1. aqueous-phase [Ca(H₂O)₉]2+, tricapped trigonal prismatic, singlet: ωB97M-V/SMD//B3LYP-D4 with no outer waters lowest Ca–O(H2O) WBI 0.04, max Wiberg BO for Ca–aqua bonds 0.06